First-principles data

We ran MACE-MPA-0 (machine-learned potential) on A15 V3Si [Pm-3n] (remark: without LO-TO splitting) and found that its highest-frequency Γ mode without LO–TO splitting is 306 cm^-1.
We ran rVV10 on VWSe2Te2 [P3m1] and found that its formation energy is -0.3 eV/atom.
We ran HISS on rhombohedral Mo2Si3C5 [R3m, #160] (+1% (0001) biaxial strain) and found that its average volume per atom is 11 Å3/atom.
When cubic BaZn [Pm-3m, #221] is calculated with r²SCAN, the density of electronic states g(E) within roughly 0.4 eV on either side of the Fermi level is 0.814 states/eV per atom, the Drude ħω_p (rms average over x, y and z) is 4.957 eV and the direction-averaged ρλ is 13.64 10⁻¹⁶ Ω m².